{"compound": "SiO₂(0001) (α-quartz, 9.7 geminal SiOH/nm²)", "system": "etch step (*O)Si(OH)3 + H3PO4(g) → *OH + Si(OH)3(OPO(OH)2)(g) (H3PO4 breaking the last Si-O back bond; once the site has reacted with 1 H2O), 1.44 nm² cell", "method": "r2SCAN+rVV10", "remark": "charges from the smooth valence density", "net Bader charge on the Si atom involved in the reaction at the transition state [e]": 3.24, "net Bader charge on the H atom involved in the reaction at the transition state [e]": 0.67}
{"compound": "β-Si₃N₄(101̄0) (clean surface)", "system": "etch step *NH + HBr(g) → Br (on 1 Si) + *NH-H (HBr splitting its H-Br bond; once the site has reacted with 1 HBr), 1.32 nm² cell", "method": "r2SCAN+rVV10", "remark": "charges from the smooth valence density", "net Bader charge on the Si atom involved in the reaction at the transition state [e]": 3.09, "net Bader charge on the N atom involved in the reaction at the transition state [e]": -2.17, "net Bader charge on the Br atom involved in the reaction at the transition state [e]": -0.22, "net Bader charge on the H atom involved in the reaction at the transition state [e]": 0.27}